Computed values

With PBEsol on r²SCAN+rVV10 geometries, we obtain for an orthorhombic (Pca2_1) HfO<sub>2</sub>(111) ferroelectric capacitor with Ru(0001) electrodes at zero bias (6 cation planes thick, hcp Ru strained to fit the film, abrupt single-domain model, polarization counted from cubic fluorite, with 1/2 O removed and 1/2 F added for each outermost cation at its top interface, polarized away from the top interface) (remark: the same calculation in HSE06 missed its lab check) an electron barrier (interface that the polarization points away from) of 1.60 eV, an electron barrier (interface that the polarization points toward) of 2.04 eV, a hole barrier (interface that the polarization points away from) of 2.77 eV and a hole barrier (interface that the polarization points toward) of 2.33 eV.
Calculations on a polar Pca2_1 Hf<sub>0.5</sub>Zr<sub>0.5</sub>O<sub>2</sub>(001) slab between the Ti faces of two TiN(111) electrodes shorted together (8 cation planes thick, ordered alloy, at +1% biaxial strain, rock-salt TiN strained to fit the film, abrupt single-domain model, polarization counted from cubic fluorite) with spin-polarized r²SCAN+rVV10 on geometries relaxed without spin (remark: the same calculation in HSE06 missed its lab check) yield an electron barrier (interface that the polarization points away from) of 0.76 eV, an electron barrier (interface that the polarization points toward) of 0.69 eV, a hole barrier (interface that the polarization points away from) of 3.85 eV and a hole barrier (interface that the polarization points toward) of 3.92 eV.
With LDA on r²SCAN+rVV10 geometries, we obtain for a polar Pca2_1 HfO<sub>2</sub>(001) slab between the Ti faces of two TiN(111) electrodes shorted together (8 cation planes thick, rock-salt TiN strained to fit the film, abrupt single-domain model, polarization counted from cubic fluorite, with 1/2 O added for each outermost cation at its top interface, polarized away from the top interface) (remark: the same calculation in HSE06 missed its lab check) an electron barrier (interface that the polarization points away from) of 0.79 eV, an electron barrier (interface that the polarization points toward) of 1.10 eV, a hole barrier (interface that the polarization points away from) of 3.53 eV and a hole barrier (interface that the polarization points toward) of 3.21 eV.
Calculations on an orthorhombic (Pca2_1) Hf<sub>0.5</sub>Zr<sub>0.5</sub>O<sub>2</sub>(001) ferroelectric capacitor with W(110) electrodes at zero bias (8 cation planes thick, ordered alloy, bcc W strained to fit the film, abrupt single-domain model, polarization counted from cubic fluorite, with Hf in place of all the outermost cations at its top interface, polarized away from the top interface) with PBEsol with a finer k-mesh on r²SCAN+rVV10 geometries (remark: the same calculation in HSE06 missed its lab check) yield an electron barrier (interface that the polarization points away from) of 1.25 eV, an electron barrier (interface that the polarization points toward) of 1.78 eV, a hole barrier (interface that the polarization points away from) of 2.80 eV and a hole barrier (interface that the polarization points toward) of 2.27 eV.